Simulation summary

When ZrMgK2SeS3 (space group Pm, No. 6) is calculated with DFT-PBEsol (remark: doubtful), the mean high-frequency relative permittivity is 6.199 and the n_avg (long-wavelength limit, mean over directions) is 2.490.
When the scandium(II) oxide(11-20) surface (space group R-3m, No. 166) (t_film = 9.8 Å) is calculated with N12, the WF is 2.5 eV.